Relaxed structures from a DFT study of the reaction O-H* + ZrCp(NMe2)3 → O-Zr(C5H5)(NMe2)2* + HNMe2 (first ligand exchange) on hydroxylated wurtzite ZnO(10-10), with 3.0 terminal OH, 3.0 bridging OH and 3.0 H2O per nm²

They can include metastable forms and reference structures, such as a clean host or a free molecule. Learned potentials proposed many of the starting structures, and made any amorphous part.

A slab (C9H48N2O80Zn64Zr), relaxed in r2SCAN+rVV10 with the first 88 atoms held:
204
Lattice="12.9027 0 0 0 10.3924 0 0 0 32.5" pbc="T T F"
H 1.854 4.167 6.003
H 8.318 4.17 6.008
H 1.847 9.373 6
H 8.319 9.37 6.008
H 6.069 4.037 6.57
H 12.515 4.037 6.569
H 6.075 9.238 6.571
H 12.517 9.236 6.568
O 1.286 4.003 6.761
O 5.088 4.026 6.765
O 7.744 4.007 6.762
O 11.533 4.026 6.764
O 1.282 9.206 6.76
O 5.092 9.226 6.764
O 7.747 9.205 6.763
O 11.533 9.224 6.76
H 4.942 3.122 7.176
H 11.389 3.121 7.174
H 4.946 8.321 7.171
H 11.388 8.32 7.169
H 1.544 2.453 7.562
H 7.999 2.456 7.565
H 1.546 7.647 7.561
H 8.002 7.651 7.565
O 4.84 1.925 8.349
O 11.291 1.925 8.347
Zn 1.596 5.087 8.326
Zn 8.048 5.091 8.327
O 4.841 7.121 8.347
O 11.292 7.121 8.347
Zn 1.595 10.286 8.326
Zn 8.048 10.287 8.33
Zn 4.858 0.016 8.388
Zn 11.307 0.016 8.384
O 1.598 1.899 8.387
O 8.049 1.902 8.389
Zn 4.857 5.212 8.388
Zn 11.308 5.212 8.388
O 1.599 7.095 8.386
O 8.051 7.097 8.39
Zn 3.285 2.573 9.286
Zn 6.37 2.577 9.334
Zn 9.738 2.574 9.289
Zn 12.822 2.575 9.333
O 3.223 4.545 9.29
O 9.675 4.546 9.292
Zn 3.287 7.769 9.285
Zn 6.372 7.772 9.333
Zn 9.739 7.77 9.288
Zn 12.823 7.772 9.332
O 3.223 9.742 9.289
O 9.676 9.742 9.292
O 0.008 4.541 9.365
O 6.46 4.542 9.366
O 0.007 9.737 9.365
O 6.46 9.737 9.367
O 3.217 1.942 11.145
O 9.669 1.943 11.146
O 3.217 7.139 11.144
O 9.669 7.139 11.147
O 0 1.941 11.18
O 6.451 1.942 11.181
Zn 0.002 5.164 11.217
Zn 3.221 5.161 11.169
Zn 6.453 5.164 11.218
Zn 9.673 5.161 11.171
O 0 7.138 11.18
O 6.451 7.138 11.181
Zn 0.001 10.359 11.217
Zn 3.221 10.357 11.169
Zn 6.452 10.36 11.218
Zn 9.673 10.357 11.171
Zn 1.617 2.58 12.08
Zn 4.825 2.575 12.082
Zn 8.068 2.58 12.08
Zn 11.278 2.576 12.082
O 1.624 4.546 12.136
O 4.824 4.545 12.131
O 8.075 4.546 12.136
O 11.277 4.545 12.132
Zn 1.617 7.776 12.079
Zn 4.826 7.771 12.081
Zn 8.068 7.777 12.08
Zn 11.279 7.772 12.082
O 1.623 9.742 12.136
O 4.824 9.74 12.131
O 8.075 9.743 12.136
O 11.276 9.74 12.132
O 1.597 7.158 13.948
O 1.598 1.964 13.952
O 4.847 1.962 13.958
O 8.047 1.963 13.954
O 11.288 1.958 13.956
Zn 1.612 5.19 13.988
Zn 4.846 5.18 13.988
Zn 8.055 5.189 13.993
Zn 11.285 5.184 13.982
O 4.851 7.152 13.954
O 8.049 7.158 13.954
O 11.289 7.156 13.956
Zn 1.607 10.388 13.986
Zn 4.848 10.381 13.983
Zn 8.059 10.386 13.99
Zn 11.287 10.378 13.984
Zn 3.22 2.587 14.872
Zn 6.45 2.584 14.925
Zn 9.665 2.581 14.88
Zn 12.897 2.578 14.907
O 0 4.555 14.917
O 3.222 4.558 14.904
O 6.455 4.562 14.945
O 9.671 4.555 14.908
Zn 3.224 7.781 14.858
Zn 6.45 7.771 14.931
Zn 9.664 7.778 14.881
Zn 12.899 7.777 14.904
O 0 9.754 14.923
O 3.222 9.752 14.889
O 6.456 9.75 14.929
O 9.671 9.752 14.91
O 3.206 1.956 16.717
O 9.659 1.959 16.73
O 3.212 7.156 16.701
O 9.667 7.154 16.73
Zn 3.304 10.386 16.732
O 6.451 1.955 16.798
O 12.889 1.964 16.785
Zn 3.314 5.196 16.753
Zn 6.372 5.197 16.813
Zn 9.746 5.19 16.754
Zn 12.828 5.186 16.767
O -0.001 7.157 16.782
O 6.45 7.167 16.809
Zn 6.391 10.372 16.791
Zn 9.747 10.385 16.757
Zn 12.829 10.384 16.78
Zn 1.615 2.499 17.742
Zn 4.812 2.609 17.7
Zn 11.263 2.631 17.701
O 1.616 4.513 17.682
O 4.824 4.513 17.732
O 8.07 4.515 17.708
O 11.288 4.542 17.733
Zn 1.643 7.702 17.71
Zn 4.803 7.837 17.742
Zn 11.273 7.831 17.691
O 1.621 9.711 17.673
O 4.828 9.746 17.722
O 8.074 9.704 17.705
O 11.286 9.739 17.738
Zn 8.068 2.505 17.77
Zn 8.076 7.693 17.781
H 1.644 5.039 18.514
H 8.139 5.061 18.535
H 1.667 10.259 18.499
H 8.122 10.258 18.529
H 4.723 0.52 18.912
H 11.19 0.544 18.919
H 11.226 5.728 18.885
H 4.626 5.776 18.902
O 1.921 1.448 19.323
O 4.586 1.426 19.329
O 8.386 1.427 19.337
O 11.044 1.447 19.329
O 8.465 6.625 19.343
O 11.11 6.631 19.316
O 4.497 6.684 19.273
O 1.721 6.682 19.381
H 3.61 1.442 19.538
H 10.062 1.458 19.526
H 10.127 6.654 19.523
H 0.887 6.781 19.859
H 1.324 1.577 20.065
H 7.811 1.576 20.092
H 7.939 6.82 20.124
H 6.152 7.972 20.09
H 2.786 3.762 20.406
H 2.195 9.378 20.437
H 0.442 9.091 20.593
H 6.156 9.683 20.565
H 5.332 4.466 20.81
C 5.967 8.656 20.919
Zr 3.3 6.916 21.029
C 3.154 4.348 21.238
C 1.394 9.152 21.151
N 4.613 8.51 21.41
C 4.503 4.71 21.458
H 6.715 8.456 21.708
H 1.319 10.028 21.815
N 1.689 7.942 21.894
H 4.558 0.103 22.133
C 2.38 4.887 22.288
H 1.309 4.798 22.398
H 12.582 7.65 22.49
C 4.419 9.464 22.492
C 4.568 5.47 22.647
C 0.692 7.739 22.917
H 3.421 9.373 22.916
H 5.457 5.903 23.08
C 3.253 5.586 23.158
H 5.15 9.307 23.302
H 0.891 6.836 23.492
H 0.661 8.586 23.621
H 2.971 6.123 24.051
